Simulation summary

1. low quartz (silica), O–O complex (O<sub>i</sub>–O<sub>i</sub>), spin-1 center in the 0 charge state, symmetry close to C1: DD-PBE0 on HSE06 geometries combined contribution of all oxygen atoms to the net spin magnetisation 2.00 electrons, combined contribution of all silicon atoms to the net spin magnetisation 0.00 electrons
2. rutile SnO2 [P42/mnm], vacancy of Sn, charge -2, spin 1, about Ci symmetry: HSE (remark: this charge is never the stable one) combined contribution of all oxygen atoms to the net spin magnetisation 2.03 electrons, combined contribution of all tin atoms to the net spin magnetisation -0.03 electrons
3. monoclinic ZrO2 [P21/c], Sb on Zr's site, charge 0, spin 1/2, about C1 symmetry: r²SCAN on HSE06 geometries (remark: this charge is never the stable one) combined contribution of all oxygen atoms to the net spin magnetisation 0.61 electrons, combined contribution of all antimony atoms to the net spin magnetisation 0.32 electrons, combined contribution of all zirconium atoms to the net spin magnetisation 0.07 electrons
4. ZrSiO4 [I41/amd], vacancy of Zr, charge -3, spin 1/2, about Cs symmetry: PBEsol on HSE06 geometries (remark: this charge is never the stable one; the state is in doubt) combined contribution of all oxygen atoms to the net spin magnetisation 1.02 electrons, combined contribution of all silicon atoms to the net spin magnetisation -0.01 electrons, combined contribution of all zirconium atoms to the net spin magnetisation -0.01 electrons
5. zinc oxide (ZnO), zinc–oxygen divacancy (V<sub>Zn</sub>–V<sub>O</sub>), +2 charge state, spin-1, near-Cs symmetry: r²SCAN on HSE06 geometries combined contribution of all oxygen atoms to the net spin magnetisation 1.82 electrons, combined contribution of all zinc atoms to the net spin magnetisation 0.18 electrons